Ir-on-Ir(111) thermal ALD (CpIr(cod) → O2 → H2), doses: 10 Pa for 2 s then 100 Pa for 10 s then 100 Pa for 10 s, with 5 s purges, cod: 1,5-cyclooctadiene; a mean-field microkinetic model on optB88-vdW//rev-vdW-DF2 (worse than guessing on published processes) (remark: this model missed its lab check; the model has no sink for the precursor's carbon, so any that stays limits growth; etching; that may be false, as this functional puts deposition too far uphill; the outcome rests on a by-product's vapour pressure, which is very unsure; etching may be this functional's error); net Ir growth per cycle (400 °C): -0.45 atoms/nm²